Compound	Space group	Case	Theory	Remark	Result
diamond cubic Si	Fd-3m	Sb on Si's site next to interstitial C, charge -1, Cs symmetry, local vibrational mode: the 2nd highest of 3	RPBE at r²SCAN's lattice	-	harmonic wavenumber (64-site cell, one k-point) 813 cm-1
amorphous SiO2 with 4.1 OH/nm²	-	band of the Si-O stretch of OH bonded to Si (mixed with the motion of the slab's own bonds; the lower in wavenumber of 2 such; one mode per cell) at the reacting site before the step O-SiHCl2* + H2O → O-SiHCl(OH)* + HCl (earlier: SiHCl3 binds at O-H and loses Cl as HCl), 1.5 nm² per periodic cell	r²SCAN+rVV10	such values missed their lab check in r2SCAN+rVV10; one small patch, and a learned potential made the glass	harmonic wavenumber 942 cm-1; harmonic wavenumber with D in place of H 938 cm-1